HSE06 hybrid DFT predicts that Mg3CdTeS3 (R3m) has a calculated smallest direct gap of 2.571 eV.

HLE17 gives cubic PdTl$_2$F$_6$ (Fm-3m, No. 225) (-0.75% uniaxial strain along [110]) a calculated smallest direct gap of 1.396 eV.